1. SrLaZn4 [P6/mmm, no. 191]: r2SCAN plasma frequency ω_p 4.02 eV, RMS Fermi velocity 3.87 ×10⁵ m/s, interconnect figure of merit ρλ 13.8 ×10⁻¹⁶ Ω m², ω_p,min 2.81 eV, maximum plasma frequency 4.50 eV, resistivity × MFP along the best axis 11.7 ×10⁻¹⁶ Ω m²
2. Mg5IrAg4 [P4/mmm]: r2SCAN plasma frequency ω_p 6.72 eV, RMS Fermi velocity 10.2 ×10⁵ m/s, interconnect figure of merit ρλ 11.7 ×10⁻¹⁶ Ω m², ω_p,min 6.64 eV, maximum plasma frequency 6.75 eV, resistivity × MFP along the best axis 11.5 ×10⁻¹⁶ Ω m²
3. ZrTiNb4 [P2/m]: r2SCAN plasma frequency ω_p 5.30 eV, RMS Fermi velocity 3.92 ×10⁵ m/s, interconnect figure of merit ρλ 7.38 ×10⁻¹⁶ Ω m², ω_p,min 4.45 eV, maximum plasma frequency 5.86 eV, resistivity × MFP along the best axis 6.27 ×10⁻¹⁶ Ω m²
4. Tl2InUS4 [P2/m]: r2SCAN+rVV10 plasma frequency ω_p 1.93 eV, RMS Fermi velocity 3.96 ×10⁵ m/s, interconnect figure of merit ρλ 56.5 ×10⁻¹⁶ Ω m², ω_p,min 1.27 eV, maximum plasma frequency 2.38 eV, resistivity × MFP along the best axis 35.5 ×10⁻¹⁶ Ω m²